Q: What does BEEF-vdW give for Mg₂Cd₂STe₃ (Cm, no. 8) (-3.6% biaxial strain in the (001) plane, other dimensions held)?
A: The energy relative to the unstrained cell is 24.75 meV/atom and the mean in-plane stress, positive in tension is -3.458 GPa.

Task: estimate the AM05 result for stannite Cu₂CdGeSe₄ (I4̄2m, no. 121) (-3.6% biaxial strain in the (001) plane).
Answer: energy relative to the unstrained cell 12.34 meV/atom and mean in-plane stress, positive in tension -2.353 GPa